Computed values

We ran DFT (r2SCAN) on Li₆CaThN₄ [P2/m] and found that its calculated E_g^dir is 2.25 eV.
When a Th₂Al(211) slab [I4/mcm] is calculated with DFT (PBE), the surface energy γ is 1.2 J/m^2.
We ran DFT (r2SCAN) on a BaPt₅(101̄0) slab [P6/mmm] (same facet, different termination) and found that its work function is 3.0 eV.
When Ir₃In₂GaB [Amm2] is calculated with DFT (r2SCAN), the average volume per atom is 16 Å3/atom.
We ran r2SCAN+rVV10 on the (001) surface of Cs2PdPt2Se4 [Fmmm] and found that its ionization potential is 3.4 eV.
When ScPtZn [Pnma] is calculated with DFT (r2SCAN), the calculated density is 9.82 g cm⁻³, the decomposition energy (negative if stable) is 26 meV/atom, the cohesive energy (E_coh) is 4.70 eV atom⁻¹ and the DOS at E_F is 0.48 per eV per atom.
We ran DFT (r2SCAN) on ZrGaSi₂ [Cmcm] and found that its total magnetic moment per atom is 0.0 Bohr magnetons per atom.
When NpO₃F [Cm] is calculated with hybrid DFT (HSE06), the calculated bandgap is 2.5 eV.
We ran hybrid DFT (HSE06) on K3RhBr6 [P21/c] and found that its calculated bandgap is 3.1 eV.
When CdTe, doped with 10^16.65 cm⁻³ Sb, grown at 1000 °C with anion share 0.2 is calculated with r2SCAN, the base-10 logarithm of the hole concentration per cm³ is 17.65, the log₁₀(compensating charge density/cm⁻³) is 15.76 and the thermodynamic supersaturation is -1.13 eV.
When CuZr2S4 [Fd-3m] is calculated with DFT (r2SCAN), the total magnetic moment per atom is 0.0 Bohr magnetons per atom.
When Ra₃AuH₅ [P6₃/mmc] is calculated with DFT (r2SCAN), the calculated density is 7.32 g cm⁻³, the decomposition energy (negative if stable) is 57 meV/atom and the cohesive energy (E_coh) is 2.68 eV atom⁻¹.
We ran r2SCAN+rVV10 on a MgIn₂Se₄(100) slab [I4̄] and found that its semi-local DFT ionization potential (IP) is 6.93 eV and its electron affinity χ from a semilocal functional is 5.07 eV.
We ran optB86b-vdW on a Cu₂CdI₄(101̄) slab [C2/m] and found that its surface energy γ is 0.2 J/m^2.
When ZrCuGe₂ [P4/nmm] is calculated with DFT (r2SCAN), the average volume per atom is 16 Å3/atom.
We ran r2SCAN+rVV10 on a ThP₂(011) slab [P2₁/m] and found that its surface energy γ is 1.1 J/m^2.